Simulation summary

gaseous LaCp2Br | PBE0-D3(BJ) | shortest La-C distance, centre to ligand 2.778 Å | r<sub>max</sub>(La–C), central atom to ligand 2.790 Å | La-Br bond length (central atom to ligand) 2.802 Å | partial charge on the central La from IAO population analysis 1.14 e | q<sub>Bader</sub>(La), central atom 1.92 e
gaseous LaCp3(py), py: pyridine | PBE0-D3(BJ) | shortest La-C distance, centre to ligand 2.819 Å | r<sub>max</sub>(La–C), central atom to ligand 2.866 Å | La-N bond length (central atom to ligand) 2.735 Å | partial charge on the central La from IAO population analysis 1.08 e | q<sub>Bader</sub>(La), central atom 1.90 e